Simulation summary

According to SCAN+rVV10, Ga4LaMg (P6/mmm) (remark: doubtful) has a near-Fermi-level density of states (DOS, window half-width ≈ 0.2 eV) of 0.370 states/eV per atom. At the rVV10 level, MnSe3V (P2_1/m) shows a volume of 20 Å^3/atom. At the r2SCAN level, CrH6La (R-3m) (remark: not the ground state) shows a volume of 10 Å^3/atom. According to PBEsol, B2Ti3Zr (P-1) has a volume of 14 Å^3/atom. According to PBEsol, FeIn2O6Sn (R-3) (FM state) has a volume of 12 Å^3/atom. At the LDA level, Ca3In2O6 (I4/mmm) (at a pressure of 6 GPa) shows a volume of 13 Å^3/atom. According to MS2, HfNO2Y (I2_12_12_1) has a directionally averaged hole effective mass (harmonic mean) of 0.997 m_e. At the r2SCAN level, Ag2Au6CaSr3 (F222) (at a pressure of 0.5 GPa) shows a near-Fermi-level density of states (DOS, window half-width ≈ 0.4 eV) of 0.336 states/eV per atom. At the PBEsol+DMFT level, FeIr3 (Pm-3m) ((111) in-plane biaxial strain of +2.25%) shows a calculated band gap E_g of 0.0 eV. At the PBEsol level, Ca2Hf2O3S3 (Fmm2) (remark: doubtful) shows a directionally averaged hole effective mass (harmonic mean) of 0.704 m_e. According to r2SCAN, InAl4N2P3 (R3m) (-1% biaxial strain in the (0001) plane) has a strain-induced change in total energy of 2.563 meV/atom and a mean biaxial stress (tension positive) of -2.309 GPa. According to PBEsol, AlCu5Ni2 (C2/m) (at a pressure of 15 GPa) has a near-Fermi-level density of states (DOS, window half-width ≈ 0.2 eV) of 0.373 states/eV per atom.